First-principles data

## SnPbSTe (No. 11), (010) facet, 4.3 Å thick layer
HSE06 results
computed smallest direct gap: 1.947 eV

## potassium silver vanadium oxide KAg2VO4 (No. 121), (100) facet, 5.8 Å thick layer
HSE06 results
computed smallest direct gap: 2.517 eV

## MgSO4 (I41/amd)
HISS results
computed smallest direct gap: 9.230 eV

## hafnium zirconium titanium selenide Hf2ZrTiSe8 (No. 10), isolated sheet, 2-layer-thick film
HSE06+D3 results
computed smallest direct gap: 0.814 eV

## Y2MgGeO6 (No. 148)
PBEsol results
computed smallest direct gap: 4.914 eV

## barium magnesium phosphide Ba2MgP2 (No. 36), (100) facet, 8.9 Å thick layer
HISS results
computed smallest direct gap: 1.351 eV

## Al5P2As3 (No. 5), (100) facet, 17.7 Å thick layer
HISS+SOC results
computed smallest direct gap: 1.314 eV

## indium gallium selenide InGaSe3 (No. 12), isolated sheet, thickness 1 layer
HSE06+D3(BJ) results
computed smallest direct gap: 2.246 eV

## CdTlSbBr6 (No. 149), (11-20) facet, 3.6 Å thick layer
HSE06 results
computed smallest direct gap: 2.855 eV

## InAgSTe (No. 9), (010) facet, 8.6 Å thick layer
HSE06 results
computed smallest direct gap: 2.091 eV

## In3AlSb4 (P3m1), (11-20) surface, 9.1 Å film
HSE06 results
computed smallest direct gap: 1.773 eV

## Zn3BeS2Se2 (No. 160), (11-20) facet, 7.6 Å thick layer
HSE06 results
computed smallest direct gap: 3.545 eV